## Zr3Co2Ru in P4/mmm, No. 123
r²SCAN results
plasma energy ħω_p: 4.12 eV
rms Fermi velocity ⟨v_F²⟩^(1/2): 5.02 ×10⁵ m/s
resistivity–mean free path product (ρλ): 15.7 ×10⁻¹⁶ Ω m²
ħω_p,min: 3.72 eV
ω_p,max: 4.31 eV
figure of merit ρλ along the optimal transport axis: 14.5 ×10⁻¹⁶ Ω m²

## BaSc(AsO4)2 in C2/m
r²SCAN results
average atomic basin volume of barium from Bader analysis: 24.7 Å3
average atomic basin volume of scandium from Bader analysis: 8.4 Å3
average atomic basin volume of arsenic from Bader analysis: 8.0 Å3
average atomic basin volume of oxygen from Bader analysis: 17.1 Å3

## C14H12N2O4Pb in P-1
r2SCAN+rVV10 results
calculated minimum vertical gap between the valence and conduction bands: 2.82 eV
bandgap calculated with spin–orbit coupling (SOC): 2.72 eV

## Rb2Li2PuO6 in R-3m, No. 166
r2SCAN shifted to the HSE06 gap results
calculated excess of the optical onset over the energy gap: 0.07 eV
photon energy hν at the 10 per micron onset of direct absorption: 3.65 eV
coefficient of direct absorption for 589 nm light: 0.00 per μm
ideal solar cell efficiency for a 0.5 μm thick absorber with direct absorption only: 8.5 %

## KSnCl3 (potassium trichlorostannate) in R3c, No. 161
HSE06 results
calculated minimum vertical gap between the valence and conduction bands: 4.20 eV
bandgap calculated with spin–orbit coupling (SOC): 3.97 eV
calculated minimum direct band gap with spin-orbit coupling: 3.97 eV

## SrCaGaSn in Amm2, No. 38
r²SCAN results
nearest-neighbour Ga–Sn distance: 2.78 angstrom
nearest-neighbour Ca–Sn distance: 3.31 angstrom
nearest-neighbour Sr–Ga distance: 3.33 angstrom

## GdPd2Si2 in I4/mmm, No. 139
r²SCAN results
logarithmic volume derivative of the magnetic moment: 0.01
bulk modulus B: 137 GPa

## Co2FeV3(PO4)6 in P1, No. 1
r2SCAN+U shifted to the HSE06 gap results
n(0): 1.96
ε_inf: 3.83
optical constant n at 589 nm: 1.67
Δn(λ → ∞): 0.132
birefringence (λ = 589 nm): 0.293
photon energy hν at the 1 per micron onset of direct absorption: 1.58 eV

## RbNa2TiF6 in Pnnm, No. 58
r2SCAN+U shifted to the HSE06 gap results
photon energy hν at the 1 per micron onset of direct absorption: 7.98 eV
calculated excess of the optical onset over the energy gap: 4.75 eV
photon energy hν at the 10 per micron onset of direct absorption: 8.09 eV
coefficient of direct absorption for 589 nm light: 0.00 per μm
ideal solar cell efficiency for a 0.5 μm thick absorber with direct absorption only: 0.1 %

## BaMg10Al2 in Fmmm, No. 69
r²SCAN results
interband ε_2 at 3 eV: 5.9
interband ε_2 at 5 eV: 1.3

## Y6Pd5Au in Immm, No. 71
r²SCAN results
electronic DOS at the Fermi energy: 0.63 per eV per atom

## MgV4O10 in Amm2, No. 38
r2SCAN+U results
shear modulus of elasticity: 23.8 GPa
Young's modulus: 65.0 GPa
ν: 0.36
D_calc: 3.18 g/cc
bulk modulus B: 70.4 GPa
universal elastic anisotropy (A_U): 7.8